Computed values

## Bi2SnGaAl (P4_2/mmc)
AM05 results
remark: doubtful
energy per atom referenced to the P4/nmm atomic arrangement: -7.353 meV per atom

## PtSiGe (I-4)
LAK results
remark: doubtful: it includes the strain energy of another functional's geometry
energy per atom referenced to the P4/nmm atomic arrangement: 20.10 meV per atom